formula & space group & method & result \\
\hline
VMn3Ir4 & Pmmm & DFT-r2SCAN & bare plasma frequency ω$_{pl}$ 3.14 eV; root-mean-square Fermi velocity 3.13 ×10⁵ m/s; product of resistivity and mean free path 17.3 ×10⁻¹⁶ Ω m²; ω$_p$,min 1.61 eV; plasma frequency along the direction where it is highest 3.94 eV; product of resistivity and electron mean free path along the most favourable axis 11.6 ×10⁻¹⁶ Ω m² \\
Hf$_4$Ir$_7$Ga$_6$ & Im-3m, #229 & DFT-r2SCAN & bare plasma frequency ω$_{pl}$ 2.02 eV; root-mean-square Fermi velocity 1.81 ×10⁵ m/s; product of resistivity and mean free path 23.5 ×10⁻¹⁶ Ω m² \\